Simulation summary

Compound  Functional  Remark  Result
amorphous Al73Ca16B11 oxynitride with 7% N  r2SCAN with HSE06's shift  a learned potential made the glass  calculated band gap energy by the Tauc method 5.244 eV; index of refraction at 633 nm 1.689
amorphous Al–La–Ta–O (19.2 at.% Al, 12.4 at.% La, 6 at.% Ta and 62.4 at.% O)  r2SCAN with HSE06's shift  a learned potential made the glass  calculated band gap energy by the Tauc method 5.407 eV; index of refraction at 633 nm 1.892
amorphous Si–Y–O–N (27.3 at.% Si, 14.1 at.% Y, 24.6 at.% O and 34 at.% N)  r2SCAN with HSE06's shift  a learned potential made the glass  calculated band gap energy by the Tauc method 4.446 eV; index of refraction at 633 nm 1.995
amorphous Si–Al–P–O (21.2 at.% Si, 7.1 at.% Al, 5.4 at.% P and 66.4 at.% O)  r2SCAN with HSE06's shift  a learned potential made the glass  calculated band gap energy by the Tauc method 7.208 eV; index of refraction at 633 nm 1.473
amorphous Al55Si45 oxynitride with 6% N  r2SCAN with HSE06's shift  a learned potential made the glass  calculated band gap energy by the Tauc method 5.843 eV; index of refraction at 633 nm 1.586
amorphous Si–Zn–B–O (14.3 at.% Si, 13.5 at.% Zn, 12 at.% B and 60.2 at.% O)  r2SCAN with HSE06's shift  a learned potential made the glass  calculated band gap energy by the Tauc method 4.796 eV; index of refraction at 633 nm 1.602
amorphous La72Al15Hf13 oxynitride with 41% N  r2SCAN with HSE06's shift  a learned potential made the glass  calculated band gap energy by the Tauc method 3.112 eV; index of refraction at 633 nm 2.329
amorphous La–Hf–Zr–O (23.9 at.% La, 11.2 at.% Hf, 2.2 at.% Zr and 62.7 at.% O)  r2SCAN with HSE06's shift  a learned potential made the glass  calculated band gap energy by the Tauc method 5.265 eV; index of refraction at 633 nm 2.083
amorphous Si–Ge–O (19 at.% Si, 14.3 at.% Ge and 66.7 at.% O)  r2SCAN with HSE06's shift  a learned potential made the glass  calculated band gap energy by the Tauc method 5.870 eV; index of refraction at 633 nm 1.528
amorphous Si53Y24Zr23 oxynitride with 30% N  r2SCAN with HSE06's shift  a learned potential made the glass  calculated band gap energy by the Tauc method 3.989 eV; index of refraction at 633 nm 1.973
amorphous Si–Zr–B–O (26.1 at.% Si, 4.7 at.% Zr, 3 at.% B and 66.2 at.% O)  r2SCAN with HSE06's shift  a learned potential made the glass  calculated band gap energy by the Tauc method 6.216 eV; index of refraction at 633 nm 1.545
amorphous Hf81La13Si6 oxide  r2SCAN with HSE06's shift  a learned potential made the glass  calculated band gap energy by the Tauc method 5.584 eV; index of refraction at 633 nm 2.035
amorphous Al–P–Si–O (21.6 at.% Al, 8.9 at.% P, 5 at.% Si and 64.5 at.% O)  r2SCAN with HSE06's shift  a learned potential made the glass  calculated band gap energy by the Tauc method 6.554 eV; index of refraction at 633 nm 1.565
amorphous Hf–Si–Sr–Al–O (16.7 at.% Hf, 11 at.% Si, 5.7 at.% Sr, 2.1 at.% Al and 64.4 at.% O)  r2SCAN with HSE06's shift  a learned potential made the glass  calculated band gap energy by the Tauc method 5.864 eV; index of refraction at 633 nm 1.801
amorphous Ga17In13Te70  r2SCAN with HSE06's shift  a learned potential made the glass; this method failed a lab check: Tauc gap, between like materials  calculated band gap energy by the Tauc method 0.804 eV
amorphous Al–Si–O (20.2 at.% Al, 16.5 at.% Si and 63.3 at.% O)  r2SCAN with HSE06's shift  a learned potential made the glass  calculated band gap energy by the Tauc method 6.197 eV; index of refraction at 633 nm 1.585